According to r²SCAN, monoclinic Sr₇CoTi₆Ir₂O₂₄ (Cm, No. 8) has a volume of 12.0 Å³ per atom.